Formula; Symmetry; System; Method; Remark; Calculated bandgap energy [eV]; experimental value
CdBr₂; P6₃mc, no. 186; 2D sheet, layer number N = 1; HSE06+D3; -; 4.55; bulk CdBr2 (R-3m): band gap 4.47 eV
Li2IrSi3; P63/mmc; -; hybrid DFT (HSE06); -; 0.00; Li2IrSi3 (phase not stated): band gap 0 eV (a metal, no gap)
SnFr₂I₄ (001); I4/mmm, no. 139; 9.6 Å thick film; DFT (r2SCAN); -; 1.13; -
Sr4NbSb3O14; Cm; -; hybrid DFT (HSE06); -; 2.41; -
Ga₄Sr₃ (100); Immm, no. 71; 4.3 Å thick film; DFT (r2SCAN); -; 0.00; -
RuLiO₃ (001); Pnma, no. 62; 10.0 Å thick film; BEEF-vdW; -; 0.00; -
Al₂Mg₂Se₅; P-3m1, no. 164; -; rev-vdW-DF2; -; 1.14; -
Ca2LuSbO6; R-3; (11-20) surface, 8.6 Å film; hybrid DFT (HSE06); -; 3.83; -
AlAg₄Au₅ (110); P4/mmm, no. 123; 8.3 Å thick film; hybrid DFT (HSE06); -; 0.00; -
InP; -; (110)-cut slab, ~10 Å thick, outermost P replaced by Sb; GW (G₀W₀@r2SCAN); -; 1.11; -
VTi₃; Cmcm, no. 63; -; hybrid DFT (HSE06); -; 0.00; -
MgIn2SiN4; I-42m; -; DFT-PBEsol; -; 1.26; -
KNa2VSe4; I-42m; (100) surface, 11.2 Å film; hybrid DFT (HSE06); -; 1.94; -
VSiSb; P4/nmm; (100) surface, 7.0 Å film; hybrid DFT (HSE06); -; 0.00; -
KNaRu2O6; C2/c; -; hybrid DFT (HSE06); not the ground state; 2.24; -
PbZr₂C MAX phase; -; -; vdW-DF; -; 0.00; -
Al₂Fe₈Si (100); C2/m, no. 12; 5.0 Å thick film; hybrid DFT (HSE06); -; 0.00; -
chalcopyrite AlAgSe₂; -; -; WC; -; 1.29; band gap 2.55 eV (chalcopyrite)
CsC₂N₅; C2/c, no. 15; -; DFT-PBEsol; -; 4.33; -
ordered Ge₀.₆Si₀.₄ (001); I4₁/amd, no. 141; H-terminated 20.9 Å slab; hybrid DFT (HSE06); -; 1.34; Ge0.6Si0.4 (alloy, amorphous): optical gap 1.41 eV (film, hydrogenated alloy)
InScSr; -; (100)-cut slab, thickness: approx. 7 Å, indexing: ordered cell, substitution: Sn for outermost In; hybrid DFT (HSE06); -; 0.00; -
NiRuTa₂Si₂ (11-20); R3m, no. 160; 4.1 Å thick film; HISS; -; 0.35; -
TaGeTe4; Cmc21; sheet, 1 layer; DFT (r2SCAN); -; 0.00; -
Rb₂P₂MnS₆ (010); P2₁/c, no. 14; 6.1 Å thick film; hybrid DFT (HSE06); -; 3.31; -
AlGa₃Ca (100); I4mm, no. 107; 8.6 Å thick film; hybrid DFT (HSE06); -; 0.00; -
Rh₆IrFe₂ (100); C2/m, no. 12; 12.4 Å thick film; DFT-PBEsol; -; 0.00; -
Sc4RhGa3; -; (110) film, about 9 Å thick; HSE12s; -; 0.00; -
RhCo2NiAl4; R-3m; (10-10) surface, 5.9 Å film; DFT-PBEsol; -; 0.00; -
L12 PtFe₃; -; -; hybrid DFT (HSE06); -; 0.00; -
In₂Ti₂N (10-11); R-3m, no. 166; 5.4 Å thick film; DFT-PBEsol; -; 0.00; -
AlRu₃Ta₄ (110); P4/mmm, no. 123; 4.2 Å thick film; hybrid DFT (HSE06); -; 0.00; -
Na₄K₂Cs₂Te₃Se; Pm, no. 6; -; GW (G₀W₀@PBEsol); -; 3.10; -